DFT results

Formula  Space group  System  Theory  Remark  Site-projected net spin of p character (PAW sphere) [electrons]
ferroelectric orthorhombic hafnium oxide  -  C_O-V_O associate, charge +3, spin 1/2, on the O site with 3 Hf at a mean 2.10 Å and the O site with 4 Hf at a mean 2.18 Å, about C1 symmetry, nucleus: O with 4 Hf at 2.12 to 2.32 Å, 2.77 Å from the atom with the most spin  HSE06  the electron may be partly the host's own  0.022
monoclinic zirconia  P2_1/c  point defect Mn_Zr, charge +2, spin 1/2, about C1 symmetry, nucleus: O with 3 Zr at 2.16 to 2.23 Å, 2.96 Å from the atom with the most spin  HSE06  the ground state is unsure; may be spin-contaminated  -0.653
rutile germanium dioxide  P4_2/mnm  Al_Ge-Ga_Ge associate, charge -1, spin 1/2, about Cs symmetry, nucleus: O with 3 Ge at 1.89 to 1.90 Å, 2.64 Å from the atom with the most spin, mean of 2 alike  HSE06  -  0.022
HZO  Pc  La_Hf-Y_Zr associate, polar orthorhombic phase, Hf and Zr in alternate (001) planes, charge -1, spin 1/2, about C1 symmetry, nucleus: O with 2 Hf at 2.05 to 2.12 Å and 1 Zr at 2.17 Å, 2.71 Å from the atom with the most spin  HSE06  this charge is never the stable one; the defect's images may have set the spin's place  0.029
α-alumina  -  Mg_Al-Y_Al associate, charge +1, spin 1, about C1 symmetry, nucleus: O with 3 Al at 1.89 to 1.95 Å, 1 O at 2.16 Å and 1 Mg at 2.41 Å, 2.76 Å from the atom with the most spin  HSE06  -  0.517
β-gallium oxide  C2/m  point defect S_O, charge +3, spin 1/2, on the O site with 3 Ga at a mean 1.91 Å, about C1 symmetry, nucleus: O with 1 S at 1.58 Å and 1 Ga at 2.02 Å, 1.58 Å from the atom with the most spin  HSE06  this charge is never the stable one  0.146
cubic magnesium oxide  Fm-3m  B_Mg-Li_Mg associate, charge +1, spin 1/2, about Cs symmetry, nucleus: O with 6 Mg at 2.09 to 2.13 Å, 2.94 Å from the atom with the most spin, mean of 2 alike  HSE06  HSE06, which gave the structure, may spread the hole too far  0.026
α-gallium nitride  -  Zn_Ga-V_N associate, charge +1, spin 1/2, about Cs symmetry, nucleus: N with 4 Ga at 1.90 to 1.98 Å, 1.9 Å from the atom with the most spin, mean of 2 alike  HSE06  this charge is never the stable one  0.021